Computed values

We ran DD-PBE0 on the O-site N dopant in amorphous InGaZnO (In/Ga/Zn = 1/1/4) (site: O, original bond lengths: O–Ga 1.84 and 1.88 Å, O–Zn 2.02 and 2.25 Å) (remark: a learned potential made the glass; not checked against measurements, and a related check on crystals missed; one site in one model; includes a lasting rearrangement of the glass) and found that its incorporation energy of ½N₂ into the O vacancy (initial charge 0, final charge -1, Fermi energy at the CBM, negative if exothermic) is -0.30 eV and its incorporation energy of ½N₂ into the O vacancy (initial charge +2, final charge -1, Fermi energy at the CBM, negative if exothermic) is -1.31 eV.
When an O atom (bonded to 1 Ga and 3 Zn; 3.73 Å from the defect) at an O vacancy (charge 0; the missing O was bonded to 2 In and 1 Ga; nearest metals Ga at 1.2 Å, In at 1.8 Å, In at 2.6 Å, Ga at 3.3 Å and Zn at 3.6 Å) in amorphous InGaZnO4 of low density (5.53 g/cm³) is calculated with LAK on r2SCAN geometries (remark: such values missed their lab check; a learned potential made the glass), the C_Q (e²qQ/h) of ¹⁷O is 2.44 MHz.
We ran r2SCAN+rVV10 on the reaction O-H* + Ru(tmm)(CO)3 → O-Ru(CO)3(tmm·H)* (Ru(tmm)(CO)3 = tricarbonyl(trimethylenemethane)ruthenium) at a full inhibitor layer of butanoic acid (bound by nPrCOOH + OH* → C4H7O2* + H2O; 0.7 per nm²) on model SiOCH: methylated a-SiO₂, 2.8 Si-CH₃ nm⁻², 1.4 OH nm⁻² (supercell area of 1.45 nm²) (remark: not checked against measurements; one patch of a glass that a learned potential made; the slab may have a lower form) and found that its TS energy relative to separated reactants is 2.03 eV, its activation barrier from the adsorbed state is 2.60 eV, its ΔETS = ETS(with inhibitor) − ETS(without inhibitor), best site on each surface is 1.58 eV and its energy of the adsorbed products relative to the separated reactants is 1.08 eV.
We ran scalar-relativistic r2SCAN on the fluorine–cesium neutral-atom pair in isolation (unrestricted formalism, lowest electronic state obtained) and found that its spin-squared expectation value ⟨S²⟩ at 0.2 Å is 2.00, its spin-squared expectation value ⟨S²⟩ at 0.25 Å is 2.00, its spin-squared expectation value ⟨S²⟩ at 0.3 Å is 2.00, its spin-squared expectation value ⟨S²⟩ at 0.35 Å is 2.00, its spin-squared expectation value ⟨S²⟩ at 0.4 Å is 2.01 and its spin-squared expectation value ⟨S²⟩ at 0.45 Å is 2.00.